We ran r²SCAN+rVV10 on C4H7NO5 (space group P212121) and found that its shortest H–O bond length is 0.98 Å, its shortest H–N bond length is 1.01 Å, its shortest C–H bond length is 1.10 Å and its shortest C–O bond length is 1.22 Å. We ran r²SCAN on Zn3Pt2Rh (space group P4/mmm) and found that its Drude plasma energy ħΩ_p is 5.26 eV, its RMS Fermi velocity is 8.52 ×10⁵ m/s, its figure of merit ρ_0λ is 16.7 ×10⁻¹⁶ Ω m², its min. plasma freq. is 4.95 eV, its largest principal value of ω_p is 5.42 eV and its product of resistivity and electron mean free path along the most favourable axis is 15.0 ×10⁻¹⁶ Ω m². When PdSiSeS2 (space group C2/m) is calculated with r²SCAN+rVV10, the shortest Si–S bond length is 2.12 Å, the shortest Si–Se bond length is 2.29 Å and the shortest Pd–S bond length is 2.34 Å. We ran r²SCAN on Sn2GaIn2Zn (space group Ibam) and found that its EFG V_zz (Sn) is 3.33 ×10²¹ V/m² and its tin electric field gradient (EFG) asymmetry parameter is 0.83.